Simulation summary

With HSE06@PBE, we obtain for SnGeS$_{2}$Se$_{2}$ (space group C2/m) a calculated smallest direct gap of 1.143 eV.
With PBE, we obtain for NaGeSiN3 (space group Cm) a mean electron mass of 0.37 m_e.
Measurements on NiSi (Pnma) find a density of 5.93 g/cm³. Calculations on epsilon-FeSi-type nickel monosilicide with PBEsol yield a lattice constant a of 4.468 Å, a density of 6.461 g/cm³, a mean distance to the nearest neighbour of 2.342 Å and a shortest distance between two atoms of 2.342 Å.
Calculations on NbTi$_{4}$N$_{5}$ (space group Immm) with PET-OMAD-S (machine-learned potential) yield a lowest optical phonon at the zone centre (negative if imaginary) of 127.7 cm⁻¹.
With r2SCAN, we obtain for a slab cut parallel to the (0001) plane of Cd$_{3}$Sc (around 10 angstroms thick, outermost cadmium swapped out for silver) a work function of 3.79 eV.
With LDA, we obtain for NbFeS$_{4}$ (space group P$\bar{6}$m2) a density of states within about 0.4 eV of the Fermi level of 0.651 states/eV per atom, a spin polarisation near the Fermi level of -12.59 % and a largest spin moment on one atom of 1.516 μB.
With PET-OMat-S (machine-learned potential), we obtain for HfGeSn$_{4}$N$_{8}$ (space group Pm) a highest zone-centre vibration of the computed cell of 797.6 cm⁻¹ and an energy of mixing from GeSn2N4 and HfSn2N4 in the P21/m structure of 25.32 meV/atom.
With PBE, we obtain for the (010) surface of Fe5Ni (space group Cmmm) (5.9 Å film) a work function of 4.66 eV.